Calculated properties

Sr2MgV2O8 in R-3m by PET-OMat-S (machine-learned potential) (remark: doubtful: the cell and its end members may not have kept one structure) => energy of mixing from Sr3V2O8 and Mg3V2O8 in the R-3m structure 94.47 meV/atom
SrMg2V2O8 in R3m by PBEsol+U (remark: doubtful: it includes the strain energy of another functional's geometry) => energy of mixing from Sr3V2O8 and Mg3V2O8 in the R-3m structure 109.3 meV/atom